Calculated properties

| formula | space group | theory | result |
|---|---|---|---|
| Ca2YRe2Co2Si4 | I-4m2 | r2SCAN meta-GGA | formation energy with respect to competing phases 126 meV atom⁻¹; total density of states (TDOS) at EF 0.58 per eV per atom |
| CsK3Si2As4 | C2/m | r2SCAN+rVV10 | formation energy with respect to competing phases 7 meV atom⁻¹ |
| SrSi4O9 | C2/m | r2SCAN meta-GGA | formation energy with respect to competing phases 35 meV atom⁻¹ |
| Ag2Te3O8 | P-1 | r2SCAN meta-GGA | formation energy with respect to competing phases 48 meV atom⁻¹ |
| NaLi5Mg2V8B18F2 | P3m1 | r2SCAN meta-GGA | formation energy with respect to competing phases 28 meV atom⁻¹ |
| RbLiBaCaH6 | F-43m | r2SCAN meta-GGA | formation energy with respect to competing phases 77 meV atom⁻¹ |
| Zr32Au14C16PS | P21/m | r2SCAN meta-GGA | formation energy with respect to competing phases 77 meV atom⁻¹; E_coh per atom 6.43 eV/atom; total density of states (TDOS) at EF 0.57 per eV per atom |
| Cs3Ga13As10 | R-3 | r2SCAN+rVV10 | formation energy with respect to competing phases 28 meV atom⁻¹; E_coh per atom 3.20 eV/atom |
| ScGa3O6 | R-3 | r2SCAN meta-GGA | formation energy with respect to competing phases 46 meV atom⁻¹ |
| Sc3HfHgB7 | P-3m1 | r2SCAN meta-GGA | formation energy with respect to competing phases 20 meV atom⁻¹; total density of states (TDOS) at EF 0.31 per eV per atom |
| YNiSi | P63/mmc | r2SCAN meta-GGA | formation energy with respect to competing phases 21 meV atom⁻¹; total density of states (TDOS) at EF 0.86 per eV per atom |
| V3Ni9Cu2 | Cmmm | r2SCAN meta-GGA | formation energy with respect to competing phases 37 meV atom⁻¹; total density of states (TDOS) at EF 0.55 per eV per atom |